compound  space group  case  theory  vacuum work function [eV]
orthorhombic TaV2Si6(001) slab  C222  12.8 Å film  GGA-PBEsol  4.35
tetragonal ordered Ta0.8Nb0.2W(101) slab  P4/mmm  9.4 Å film  SG4  3.91
tetragonal VRh2Ga(110) slab  P4/mmm  7.9 Å film  DFT-LDA  4.96
Zr2ZnAl  -  (100) film, about 11 Å thick ({110} on the underlying tetragonal axes)  AM05  3.25
SrZnBiSb  I4/mmm  (100) surface, 9.0 Å film  HISS+SOC  3.88
tetragonal Hf2CN(101) slab  I4_1/amd  8.1 Å film  rev-vdW-DF2  2.68
HfRhCuZn  F-43m  (110) surface, 4.4 Å film  HSE  3.88
orthorhombic Pd2Al(001) slab  Pnma  15.6 Å film  HSE  4.42
hexagonal TaIrRh(10-10) slab  P6_3/mmc  3.8 Å film  vdW-DF2  4.13
monoclinic Ba2SrTaO6(010) slab  C2/m  12.1 Å film  GGA-PBEsol  5.29
orthorhombic Pd3Ag4(100) slab  Immm  5.6 Å film  GGA-PBEsol  4.71
tetragonal NiBi2O6(001) slab  P4_2/mnm  14.7 Å film  GGA-PBEsol  5.27
HfZrAg  P4/nmm  (100) surface, 6.2 Å film  HSE  3.39
tetragonal SrPd4Si2(001) slab  P4_2/mnm  9.4 Å film  r2SCAN+SOC  3.67
orthorhombic RuWO5(100) slab  Pmma  5.8 Å film  HSE03  4.77
Sr2NiCuP2  P-6m2  (11-20) surface, 5.9 Å film  r²SCAN  3.20